BGaIn$_2$Sb$_4$ (Pm, monoclinic) by GGA-PBE => d$_{avg}$ (Sb site to first-shell neighbours) 2.644 Å
LaO$_8$Sb$_3$ (Cm, monoclinic) by GGA-PBEsol => d$_{avg}$ (Sb site to first-shell neighbours) 2.146 Å
ZrPtSb2Br2 (Pm) by rVV10 => d$_{avg}$ (Sb site to first-shell neighbours) 2.832 Å
Na6ZnSb2 (C2/m) by r²SCAN => d$_{avg}$ (Sb site to first-shell neighbours) 2.723 Å